With HISS+SOC, we obtain for a sheet of TaGaOCl4 [C2] (1 layer) a calculated smallest direct gap of 3.488 eV and a hole mass (harmonic mean over directions) of 0.702 m_e. With HSE06, we obtain for Cs$_{4}$RuO$_{4}$ [I4/m] (remark: not the ground state) a calculated band gap of 1.98 eV. Calculations on GeSeS [Pc] with LDA yield a mean electron effective mass of 0.58 electron masses. Calculations on a neutral C-site vacancy (site 5 of 5) in TaNbC$_{2}$ [P-1] (32-atom cell, from the pure elements) with TM (remark: doubtful: it includes the strain energy of another functional's geometry) yield a formation energy of 0.43 eV. Calculations on CoVO$_{4}$ [C2/m] with LDA (remark: doubtful: it includes the strain energy of another functional's geometry) yield a formation energy of -2.05 eV per atom. With r2SCAN, we obtain for the (110) surface of Ru4CoAl5 [P4/mmm] (6.3 Å film) a net magnetic moment of 0.17 μB per atom. With HSE06, we obtain for the TaNb$_{4}$(001) surface [I4/m] (8.2 Å film) a work function of 3.50 eV. With sX-LDA, we obtain for the Si$_{2}$GeSn(100) surface [Ama2] (12.1 Å film, hydrogen-capped) a calculated smallest direct gap of 0.900 eV. Calculations on BeCdPb2As4 [I-42m] with PBEsol yield a density of states within about 0.4 eV of the Fermi level of 0.175 states/eV per atom. Calculations on ScAg2Al3 [P6/mmm] with r2SCAN yield a calculated band gap of 0.00 eV. With PBEsol+SOC, we obtain for Tb$_{2}$Ni$_{2}$Sn [P4/mbm] a net magnetic moment of 2.38 μB per atom. Calculations on Ni$_{2}$AuGa [Pmma] with r2SCAN yield a lattice constant a of 5.930 Å, a lattice constant b of 2.811 Å, a lattice constant c of 6.185 Å, a density of 12.37 g/cm³, a mean distance to the nearest neighbour of 2.505 Å and a shortest distance between two atoms of 2.445 Å. With HSE06, we obtain for a neutral interstitial O atom in HfZr$_{2}$Zn$_{3}$ [P4/mmm] (24-atom cell) a density of states within about 0.4 eV of the Fermi level of 0.294 states/eV per atom. With optB88-vdW, we obtain for AuSnAs [C2] a shear modulus (Hill average) of 23.29 GPa, a Young's modulus (Hill average) of 60.02 GPa, a Poisson's ratio (Hill average) of 0.288, a longitudinal speed of sound in a polycrystal of 3.088 km/s, a transverse speed of sound in a polycrystal of 1.684 km/s and an elastic Debye temperature of 188.0 K. Calculations on Al$_{4}$ZrSiO$_{10}$ [Amm2] with MN15-L yield a calculated band gap of 5.21 eV. Calculations on the Cd$_{2}$Hg$_{3}$S$_{3}$Se$_{2}$(010) surface [Imm2] (6.3 Å film) with PET-MAD-S 1.6 (machine-learned potential) yield a surface energy of 0.33 J/m². With PET-MAD-S 1.6+D3(BJ) (machine-learned potential), we obtain for HfSn$_{2}$S$_{5}$Se [Cm] a shear modulus (Hill average) of 21.21 GPa, a Young's modulus (Hill average) of 53.16 GPa, a highest zone-centre vibration of the computed cell of 334.1 cm⁻¹, an energy of mixing from Hf3S5Se and Sn3S5Se in the Cm structure of 16.21 meV/atom and a Poisson's ratio (Hill average) of 0.253. With PBEsol, we obtain for MoWPt$_{2}$ [C2/m] a volume of 15.0 Å³ per atom. Calculations on the (110) surface of Pt5Ge [C2/m] (13.4 Å film) with r2SCAN yield a surface energy of 1.52 J/m². Calculations on a substitutional Sr impurity at the In site (4-fold site) in InTe [I4/mcm] (1 in 16) with WC (remark: doubtful: it includes the strain energy of another functional's geometry) yield a substitution energy of -2.04 eV. With PBEsol, we obtain for Cd$_{3}$ZnSTe$_{2}$Se [Pm] a volume of 28.6 Å³ per atom. With r2SCAN, we obtain for AgInSeTe [Cc] a hole mass (harmonic mean over directions) of 0.147 m_e. Calculations on a sheet of MnS2 [P-3m1] (2 layers) with LDA yield a cleavage energy of 0.32 J/m². With r2SCAN, we obtain for TiNbMoGa [P4mm] a density of states within about 0.4 eV of the Fermi level of 0.476 states/eV per atom.